Simulation summary

crystal & space group & functional & remark & result \\
\hline
ZrRuTe & F-43m & r²SCAN & without LO-TO splitting & ω$_{max}$(Γ) 210 cm^-1 \\
CoNi$_4$Te$_8$ (0001) surface & P$\bar{3}$m1, no. 164 & the study of adsorption in HSE06+D4 (starting from r²SCAN's structures) & - & chlorine adsorption energy E$_{ads}$ at the HSE06-D4 level -1.13 eV \\
Sc$_2$Si$_3$S & Cmcm, no. 63 & r²SCAN & - & ρ$_{calc}$ 3.32 g/cm³; cohesive energy 5.05 eV per atom; density of states at the Fermi level 0.393 per eV per atom \\
Hf$_5$Mg$_2$O$_{12}$ & P1, no. 1 & r²SCAN & - & ρ$_{calc}$ 8.72 g/cm³; energy relative to the most stable decomposition products 36 meV/atom; cohesive energy 7.24 eV per atom \\